{"compound": "β-Si₃N₄ (0001) surface without adsorbates", "system": "surface Si atom (bonded to 3 N, and to C of the adsorbate; 0.2 Å below the adsorbate-free surface's top heavy atom) beside reacted SiMe2(NMe2)2 (split into C6H17N2Si (on N and Si) and H (on N)), surface concentration Γ = 0.67 nm⁻²", "method": "r²SCAN ΔSCF on r²SCAN+rVV10 geometries", "remark": "its lab check passed, but had no case like this; the surface is metastable, as it has a lower form; other products may be lower", "Si 2p3/2 BE (vs. E_vac of the adsorbate-free surface, one-point calibration to experiment) [eV]": 106.14, "Si 2p3/2 core-level shift with respect to the substrate line [eV]": -0.67, "Si 2p3/2 initial-state shift vs. the substrate line [eV]": -0.60, "final-state (screening) contribution to the Si 2p3/2 binding energy shift from the substrate line [eV]": -0.07}